Simulation summary

## alpha-Al2O3 (R-3c), Ag on Al's site
DFT-r2SCAN results
QTAIM charge of the Ag atom with the defect in the +2 charge state: 1.54 e
QTAIM charge of the Ag atom with the defect in the +1 charge state: 1.41 e
QTAIM charge of the Ag atom with the defect in the 0 charge state: 1.24 e
QTAIM charge of the Ag atom with the defect in the -1 charge state: 1.00 e
QTAIM charge of the Ag atom with the defect in the -2 charge state: 0.60 e

## adatom on Ag(111), added Ag atom (originally bonded to 3 Ag) carrying 1 I, simulation cell with a 1.80 nm² cross-section parallel to the surface
r2SCAN+rVV10 results
Bader charge of the Ag atom: 0.15 e
outward shift of the Ag atom: -0.02 Å
d$_{min}$(Ag–surface): 2.69 Å
residual coordination number of the Ag atom to the surface: 3